Computed values

## ZrSnF6 (space group P2/c), (001) surface, ending in F over F and F
r2SCAN+rVV10 results
specific surface energy: 0.46 J/m2

## Bi$_4$Hg$_3$Sb$_2$(001) (space group P-1), top layer Sb, then Hg$_2$Bi$_3$
r2SCAN+rVV10 results
specific surface energy: 0.43 J/m2

## Ga$_2$GeS(101) (space group I-42d), top layer half a layer of Ga, then S, Ga and Ge
r²SCAN results
specific surface energy: 0.83 J/m2

## double perovskite strontium copper tellurate(100) surface, top layer 2 O, then Sr2CuTeO2
r²SCAN results
specific surface energy: 1.24 J/m2

## sulfoapatite Ba$_{10}$O$_{24}$P$_6$S(01-12), top layer BaO (out of Ba$_3$O), then O, O (out of PO$_3$), half a layer of Ba, PO$_2$ (out of PO$_3$), 2 Ba (out of Ba$_3$O) and Ba
r²SCAN results
specific surface energy: 0.60 J/m2

## Cu$_3$O$_4$Sr(100) (space group P4/mmm), top layer half a layer of SrCu, then 2 O
r²SCAN results
specific surface energy: 1.18 J/m2

## Ba$_2$N$_8$Si$_5$(010) (space group Pmn2$_1$), top layer Si, then 2 N
r²SCAN results
specific surface energy: 2.00 J/m2

## BaCuO$_2$(111) (space group Cmcm), top layer half a layer of Cu, then O
r²SCAN results
specific surface energy: 0.77 J/m2

## InN$_4$PZn$_2$(110) (space group Pmn2$_1$), top layer In, then N
r²SCAN results
specific surface energy: 1.44 J/m2

## Rb2O2 (space group Immm), (101) surface, ending in Rb over 2 O
r²SCAN results
remark: The ionisation energy lies outside the usual range, so it may be wrong
specific surface energy: 0.31 J/m2

## Chevrel-phase Mo$_6$S$_8$Tb(10-11), top layer half a layer of Tb, then S
r²SCAN results
specific surface energy: 0.64 J/m2

## LaCrO3 (space group Pnma), (100) surface, ending in 2 O over La
r2SCAN+U results
specific surface energy: 1.59 J/m2

## marcasite-type NiSe$_2$(110) (space group Pnnm), top layer Se, then Se and 2 Ni
r²SCAN results
specific surface energy: 0.72 J/m2

## B$_2$La$_5$N$_6$(311) (space group C2/m), top layer LaB, then N
r²SCAN results
specific surface energy: 0.98 J/m2

## CuFeO$_5$P(001) (space group Pnma), top layer 2 O, then Fe
r2SCAN+U results
specific surface energy: 0.70 J/m2

## NiO$_6$Sr$_4$(01-12) (space group R-3c), top layer half a layer of Sr, then O
r2SCAN+U results
specific surface energy: 1.33 J/m2

## Fe7Ir (space group P4/mmm), (101) surface, ending in half a plane of Fe over 2 Fe and FeIr
r²SCAN results
specific surface energy: 2.63 J/m2

## LN-type O$_3$SnZn(11-20), top layer O, then O and O
r²SCAN results
specific surface energy: 1.59 J/m2

## Cd$_2$MgS$_3$(310) (space group Cmc2$_1$), top layer Cd2MgS3, then Cd2MgS3
r²SCAN results
specific surface energy: 0.50 J/m2

## D03 Fe$_3$Ga(111), top layer half a layer of Fe, then Fe and Ga
r²SCAN results
specific surface energy: 2.16 J/m2

## CaNi$_2$O$_5$(001) (space group Pmmn), top layer 2 O, then Ca and O
r²SCAN results
specific surface energy: 0.97 J/m2

## Sr4CoHfO8 (space group Cmmm), (010) surface, ending in O over O and 2 Sr
r2SCAN+U results
specific surface energy: 0.72 J/m2

## EuBi2S4 (space group Pnma), (001) surface, ending in S over BiS
r²SCAN results
specific surface energy: 0.46 J/m2

## La$_6$P$_4$Sn(010) (space group Cmcm), top layer 2 La, then LaSn
r2SCAN+rVV10 results
specific surface energy: 1.43 J/m2

## BiLa$_2$Pd$_2$(100) (space group P4/mbm), top layer La, then Pd
r2SCAN+rVV10 results
specific surface energy: 1.26 J/m2

## padmaite (BiPdSe), (110) face, top layer Se, then Pd
r²SCAN results
specific surface energy: 0.71 J/m2

## BaMnSb$_2$(101) (space group I4/mmm), top layer half a layer of Sb, then Sb and Mn
r2SCAN+rVV10 results
specific surface energy: 0.78 J/m2

## In$_2$OSc$_4$(101) (space group I4/mmm), top layer half a layer of ScO, then Sc
r²SCAN results
specific surface energy: 1.37 J/m2

## CrSb(PO4)2 (space group P21/m), (001) surface, ending in O over P
r2SCAN+U results
specific surface energy: 0.39 J/m2

## In$_6$Sc$_5$Zr(001) (space group Immm), top layer Sc$_2$In$_2$, then ScZrIn$_2$
r²SCAN results
specific surface energy: 1.05 J/m2

## Se$_4$Ta(210) (space group P4/mcc), top layer Se, then Se, Se and Se
r²SCAN results
specific surface energy: 0.05 J/m2

## Sc3P2 (space group Pnma), (001) surface, ending in half a plane of P over Sc, Sc, P, Sc, Sc, P, Sc, Sc and 2 P
r²SCAN results
specific surface energy: 1.21 J/m2